Calculated properties

We ran HSE06 on Bi adatom on free-standing monolayer InSe (remark: the defect holds the carrier little better than the perfect sheet does; such values missed their lab check) and found that its (2+/+) defect level above the top of the valence band is -0.20 eV, its (2+/+) defect level below the bottom of the conduction band is 2.46 eV and its (+2/+1) transition level referenced to vacuum is -6.63 eV. We ran r²SCAN+rVV10//rev-vdW-DF2 on Ru(PF$_{3}$)$_{5}$ on Ru(0001) (remark: the same calculation in rev-vdW-DF2 missed its lab check on binding energies) and found that its ΔG$_{ads}$ (harmonic approximation, 200 °C, 10 Pa) is 0.63 eV, its ΔG$_{ads}$ (harmonic approximation, 300 °C, 10 Pa) is 0.91 eV and its ΔG$_{ads}$ (harmonic approximation, 400 °C, 10 Pa) is 1.19 eV. We ran r2SCAN on a freestanding [111]-oriented nanowire, 0.99 nm in diameter, of Nb (Im-3m, cubic) (12 atoms per repeat) (remark: not checked against measurements; the relaxation wasn't fully converged; magnetic here, unlike the bulk, perhaps spuriously) and found that its formation energy per atom relative to the parent bulk crystal at 0 K is 1.087 eV atom⁻¹ and its excess energy per unit nominal surface area at 0 K is 2.35 J m⁻². When the gas-phase ion-pair formation e⁻ + AuMe3 → AuMe2⁻ + CH3⁺ + e⁻ is calculated with ωB97M-V//ωB97X-D3(BJ) (remark: not checked against measurements), the 0 K thermochemical limit for the reaction is 8.76 eV.